Calculated properties

crystal; symmetry; method; result
Al4IrSi2Sr; P4/mmm; DFT (r2SCAN); "quadrupole coupling size (Ir) 149 MHz; highest NQR line (Ir) 74.6 MHz"
NiP2Zr2; P6_3/mmc; HSE06 + SOC; "undoped Seebeck coefficient with scattering by density of states (300 K) -2 μV/K; undoped Seebeck coefficient with scattering by density of states (600 K) -6 μV/K; undoped Seebeck coefficient with scattering by density of states (900 K) -8 μV/K"